Simulation summary

[HSE06 (relaxed in HSE06)] O interstitial in amorphous In-Ga-O (In:Ga = 1:5), site where the 0 charge state forms a peroxide anion, each O coordinated to two Ga, at 2.00 and 2.09 Å for one O and 1.87 and 1.99 Å for the other (remark: a learned potential made the glass; not checked against measurements, and a related check on crystals missed; the RPA puts such levels lower in energy; one site in one model; includes a lasting rearrangement of the glass): E_CBM - E(0/2-) = 1.39 eV
[HSE06] 4H-SiC, molybdenum interstitial defect (Moᵢ), 4H stacking, Q = +2 e, electron spin 1, symmetry ≈ Cs (remark: the ground state is unsure): sum of C atomic spin populations = 0.67 electrons, sum of Mo atomic spin populations = 1.09 electrons, sum of Si atomic spin populations = 0.24 electrons
[rev-vdW-DF2] reaction CH3C* → CH3* + C* on Al-terminated D023-ZrAl3(110) (remark: not checked against measurements): reaction energy with each species adsorbed separately = 0.30 eV
[r²SCAN] CuAu-I ordered InGaAs2 [P-4m2], Te on As's site next to a vacancy of Ga, In and Ga in alternate (001) planes (the real alloy is mostly random), charge -2, atom: Te with 1 Ga at 2.65 Å and 2 In at 2.80 Å, part of the defect: net Bader charge on Te in the ground state = -0.44 e
[ωB97X-D3(BJ)] the reactant complex of the gas-phase protolysis Ti(CH3)Cl3 + HCOOH → Ti(HCOO)Cl3 + CH4, singlet: Ti–C separation for the bond that undergoes scission in the reaction = 2.04 angstrom, Mayer bond index of the Ti-C bond that the reaction cleaves = 1.19, H–O separation for the bond that undergoes scission in the reaction = 0.99 angstrom, Mayer bond index of the H-O bond that the reaction cleaves = 0.87, Ti-O bond distance (bond that forms during the reaction) = 2.21 angstrom, Mayer bond order for the titanium–oxygen bond established in the course of the reaction = 0.28
[r2SCAN + transition-state theory with a kT/h prefactor] Ge dangling bond back-bonded to two Ge and one O near the GeO₂/Ge(001) interface, 0.9 Å into the Ge from interface 1, total charge 0, reaction: Ge• + NH3 → Ge-NH2 + H (remark: one path at one site in one model; the bonds that change differ from those named; the released atom ends up bonded, not free; not checked against measurements): log10 kf (kf in s⁻¹, ZPE-corrected) at 125 °C = -4.8, log10 kf (kf in s⁻¹, ZPE-corrected) at 400 °C = 2.7
[rev-vdW-DF2] clean Mo(110), band of the antisymmetric W-F stretch of F bonded to Mo and W (2 modes per cell) at the reacting site after the step WF6 → WF5* + F*, cell covering 1.1 square nanometres (remark: the product may have lower forms): mean length of the bonds involved in the stretch = 1.992 angstrom
[r²SCAN] C-type Y₂O₃, hydrogen interstitial defect adjacent to germanium substituting for yttrium (Hᵢ–Ge_Y), charge +2, C1 symmetry, local vibrational mode: the 2nd highest of 3 found about its light atoms, a bend or wag of H across its bond to O: deuterium isotopic shift Δν in the harmonic approximation (D substituted for the defect H) = -244.8 cm⁻¹, ν(H)/ν(D) (harmonic, H → D at the defect) = 1.341, Δω_harm (¹⁶O → ¹⁸O at an O site 0.99 Å from the defect H) = -2.4 cm⁻¹
[RPBE//r2SCAN+rVV10] originally adsorbate-free NiSi(010) (space group setting Pnma, shortest cell edge b) after an uptake of 7.1 O atoms/nm², reaction 1/2 O2(g) → O(surface), simulation cell with a 1.13 nm² cross-section parallel to the surface (remark: not checked against measurements; a rebuilt layer, which a real surface needn't reach; the starting surface has a lower form): ΔEr averaged over coverage from 0 to this value = -3.32 eV, average reaction energy from 3.5 per nm² to this coverage = -3.39 eV
[HSE06 ΔSCF on r2SCAN+rVV10 geometries] bare β-Ga₂O₃ (010) surface, F atom (bonded to C; F-C 1.32 Å; one of 3 alike) of intact adsorbed hexafluoroacetylacetone (enol), coverage 0.73 × 10¹⁴ cm⁻² (remark: its lab check passed, but had no case like this; the surface is metastable, as it has a lower form; at best metastable, as a reacted form is lower; a bond of the surface opens): F 1s BE (vs. E_vac of the adsorbate-free surface, one-point calibration to experiment) = 694.54 eV
[PBEsol] H diffusion along the Σ5 (310)[001] symmetric tilt grain boundary in fcc Ir (remark: the same calculation in r2SCAN missed its lab check): segregation energy, E_seg, with respect to the most stable bulk site in Ir (negative for attraction) = -0.76 eV
[transition-state theory with Eckart tunneling on PBE0-D3(BJ)//ωB97X-D3(BJ)] the gas-phase protolysis Ru(CH3)Cp(CO)2 + N2H4 → Ru(NH2NH)(CH3)(CO)2 + CpH (remark: the same calculation in ωB97M-V missed its lab check on rates): log₁₀ of the rate coefficient in cm³ molecule⁻¹ s⁻¹ at 100 °C in the high-pressure limit = -27.9, log₁₀ of the rate coefficient in cm³ molecule⁻¹ s⁻¹ at 200 °C in the high-pressure limit = -24.9, log₁₀ of the rate coefficient in cm³ molecule⁻¹ s⁻¹ at 300 °C in the high-pressure limit = -23.1, log₁₀ of the rate coefficient in cm³ molecule⁻¹ s⁻¹ at 400 °C in the high-pressure limit = -21.9
[HSE06-D3(BJ)//r2SCAN+rVV10] clean (0001) face of hexagonal-phase La₂O₃, reaction La* + 3 HCl(g) + TMEDA(g) → La vacancy holding 3 H + LaCl3(TMEDA)(g) (TMEDA = tetramethylethylenediamine) at a top La atom (originally bonded to 6 O), simulation cell with a 1.20 nm² cross-section parallel to the surface (remark: not checked against measurements): energy change of the overall reaction per etched atom = -3.19 eV
[rev-vdW-DF2] a 5-atom Nb cluster on α-cristobalite SiO2(101) with 2.4 OSiMe3 and 2.4 OH per nm², lowest form found, unreacted with the surface (remark: the same calculation in r2SCAN+rVV10 missed its lab check; may include a change of the surface itself; an atom lies within the surface; rests on an intact structure that is metastable against reacting with the surface): ΔE per atom relative to bulk metal = 2.83 eV, energy required to break up into separate 3- and 2-atom clusters on the surface = 4.99 eV
[r²SCAN] interstitially dissolved O at the Σ5 (310)[001] symmetric tilt GB of fcc Cu, GB coverage: 1 O/(0.20 nm²), loading: tension along the GB normal, T: 0 K, lateral lattice: fixed, bicrystal: 40 sites, min. width: 3.6 Å, GB spacing: 12 Å, strain reference: clean bicrystal length (remark: not fully relaxed): radius of the largest empty sphere between nuclei at 24% strain = 3.0 angstrom, largest lateral slip between neighbouring atoms at 24% strain = 1.5 angstrom
[r2SCAN+rVV10] one F atom on free-standing graphene with a divacancy whose 4 rim atoms are replaced by O, at the transition state for passing through (remark: the spin state depends on the k-mesh): total magnetic moment μ_tot (spin contribution) = 0.80 Bohr magnetons
[ωB97M-V/SMD//B3LYP-D4 with no outer waters and a literature proton hydration energy] aqueous equilibrium [Zr(OH)4(H2O)2] + H3P2O7⁻ + H⁺ ⇌ [Zr(P2O7)(H2O)6], ligand, in any protonation state: pyrophosphate (remark: not checked against measurements, and ωB97M-V/SMD's mean absolute error on binding constants is 9.3 log units): log Keq at 25 °C = 15.1, ΔrG° at 25 °C = -86.2 kJ/mol
[r2SCAN+rVV10 with HSE06 band edges] In₃AlAs₄ [P4̄3m, #215], cadmium substituting for indium (Cd_In), ordered alloy (remark: this method missed its lab check): q_max (stable charge states) = 0.00 e, minimum stable charge state = -1 e
[LAK on r2SCAN geometries] amorphous mixed oxide of indium, gallium and zinc in the atomic proportions 1:1:2, O atom (bonded to 2 In and 2 Zn; 3.10 Å from the defect) at an O vacancy holding one H (charge -1; as H on metal; the missing O was bonded to 2 In and 2 Zn; nearest metals Zn at 1.9 Å, In at 2.1 Å, Zn at 2.7 Å, In at 3.0 Å and Ga at 3.2 Å) (remark: such values missed their lab check; a learned potential made the glass; metals trap two of the electrons, and in HSE06 such forms are almost never as stable as charge +1; the sign means little, as η is near 1): C_Q(¹⁷O) = 1.72 MHz
[RPBE//r2SCAN+rVV10] Ge(110), each top Ge atom capped by one H, after adsorption of 1.5 H nm⁻², removal of one surface atom as GeH2(g), simulation cell with a 1.36 nm² cross-section parallel to the surface (remark: not checked against measurements; a rebuilt layer, which a real surface needn't reach; an upper bound): lowest removal energy found among the sites, with any ligands supplied by the surface = 2.90 eV
[r²SCAN] HfZrO₄ [Pc, #7], carbon substituting for oxygen adjacent to carbon substituting for oxygen (C_O–C_O), polar orthorhombic phase, Hf and Zr in alternate (001) planes, charge +4, at a 4-fold site of O, C1 symmetry, local vibrational mode: the 3rd highest of 4 (remark: its lab check passed, but had no case like this; the structure may be metastable in r2SCAN): harm. freq. = 938 cm⁻¹, ω_harm (both defect ¹²C → ¹³C) = 925 cm⁻¹
[HISS] an O vacancy with added N near the interface of amorphous HfO2 on amorphous SiO2, 1.5 Å into the amorphous SiO2 from interface 1 (remark: one site in one model; a metastable level in HSE06; the same calculation in HSE06 missed its lab check): +1/0 trap level above the valence band edge of amorphous HfO₂ = 2.58 eV, 0/-1 trap level above the valence band edge of amorphous HfO₂ = 2.16 eV
[r2SCAN+rVV10 with HSE06 band edges] B1 PbSe, copper substituting for lead (Cu_Pb) (remark: this method missed its lab check): q_max (stable charge states) = 0.00 e, minimum stable charge state = -1 e
[r2SCAN-D4//ωB97X-D3(BJ)] gas-phase ligand exchange Rh(EtCp)(chd) + Al(CH3)3 → Rh(CH3)(chd) + Al(EtCp)(CH3)2, chd: 1,3-cyclohexadiene (remark: not checked against measurements): 298 K reaction enthalpy = 181.3 kJ/mol
[LDA] Mn_Ni at the Σ7 (321)[1̄11] STGB in CsCl-type NiAl, with 1.09 solute atoms per square nanometre: magnetic moment at the Mn solute site = 2.75 Bohr magnetons
[HSE06 on r2SCAN geometries] a-InZnO (In:Zn = 1:5), Zn atom (bonded to 4 O; 2.36 Å from the defect) at interstitial H (charge +1; as a hydroxyl; nearest metals Zn at 2.2 Å, Zn at 2.4 Å, Zn at 2.5 Å, Zn at 2.6 Å and Zn at 3.0 Å) (remark: such values missed their lab check; a learned potential made the glass; includes a lasting rearrangement of the glass): C_Q (e²qQ/h) of ⁶⁷Zn = 21.4 MHz
[PBE0-D4//rev-vdW-DF2] the sublimation In2(hmds)4Cl2(s) → In2(hmds)4Cl2(g), molecular crystal, space group P-1, 2 formula units per primitive cell (remark: the same calculation in rev-vdW-DF2 missed its lab check on differences between like compounds): magnitude of the static lattice energy (vibrations neglected) = 156.3 kJ/mol, latent heat of sublimation at 298 K, estimated by subtracting 2RT from the static energy = 151.3 kJ/mol, D4 vdW part of the vibrationless sublimation energy = 198.8 kJ/mol
[r2SCAN on r2SCAN+rVV10 geometries] hydroxylated α-Al₂O₃(0001) surface with 15.3 bridging OH groups per nm², Cl atom (bonded to Al; accepting an H bond from O; Cl-Al 2.19 Å; one of 3 alike) of intact adsorbed Al2Cl6, coverage 0.73 × 10¹⁴ cm⁻² (remark: partly dissociated, with a bond stretched by over 18%): Cl Bader charge (ground state) = -0.80 e, Bader charge on Cl in the core-hole state, including the charge of the hole = 0.01 e, change in adsorbate Bader electron population from the ground state to the core-hole state (overestimates electron transfer) = 0.12, spread of initial-state Cl 2p3/2 binding-energy shifts over like sites (maximum minus minimum) = 0.24 eV
[optB86b-vdW on r2SCAN geometries] NbN [P6̄m2, #187], yttrium substituting for niobium (Y_Nb) (remark: not checked against measurements): defect formation energy of dissolved Y, chemical potentials fixed by bulk Y and bulk Nb = 1.12 eV
[r2SCAN with HSE06 band edges] dysprosium oxide [Ia-3, cubic], Ag-for-Dy substitution, Wyckoff 8a site, 6-fold coordinated by O, mean neighbour distance 2.28 Å: zero-phonon energy for electron capture at a centre of charge -1 = 2.84 eV, relaxation energy E_rel (electron capture, initial charge -1) = 1.08 eV, average phonon energy for electron capture in charge state -1 = 51 meV, lower bound on the Huang–Rhys factor S for electron capture in charge state -1 = 21.1, classical barrier height Eb for radiationless electron capture at defect charge -1 = 0.72 eV, PL band width W(300 K) for electron capture by the -1 state = 0.64 eV
[rev-vdW-DF2] Pt(CH₂CHCH₂)(ads) → Pt(ads) + CH₂CHCH₂(ads) on Pt(111): Pt-C bond length in the transition state (breaking bond) = 2.51 angstrom, rigid-slab imaginary frequency at the first-order saddle point, given as a positive number = 116 cm⁻¹, Bader charge on the adsorbate in the transition state (net) = 0.07 e, zero-point energy contribution to the forward activation barrier = -0.05 eV
[PBE0-D3(BJ) on r2SCAN+rVV10 geometries] non-crystalline CaMgSi₂O₆, reaction Ca-O + NH3 → Ca-NH2 + H-O of one molecule with one Ca-O bond, a single bond of length 2.38 Å selected for low TS energy, target Ca bound to 5 O, departing O bound to 1 Si plus 3 Ca at 112°, 118° and 136° from the bond (remark: the same calculation in r2SCAN+rVV10 missed its lab check on reaction energies; a learned potential made the glass; other bonds change too; the search is unsure in glasses with a metal): reaction energy relative to the gas-phase molecule and the pristine glass (negative = exothermic) = 0.62 eV